Computed values

PBEsol on r2SCAN+rVV10 geometries gives perovskite-structured PbTiO3 ((110) film biaxially strained by -2%, Pm structure, pseudo-cubic cell with a ≤ b) (remark: not checked against measurements) a site-averaged aa component of the Pb Born effective charge tensor of 3.78 e, an average Born effective charge of Pb along the b axis of 3.59 e, an average Born effective charge of Pb along the c axis of 3.79 e, a site-averaged aa component of the Ti Born effective charge tensor of 6.31 e, an average Born effective charge of Ti along the b axis of 5.57 e and an average Born effective charge of Ti along the c axis of 6.30 e.